Calculations on BaSrMnSnO6 (P3m1) with HSE06 (remark: doubtful: it includes the strain energy of another functional's geometry) yield an energy of mixing from Ba2MnSnO6 and Sr2MnSnO6 in the P-3m1 structure of 5.816 meV/atom.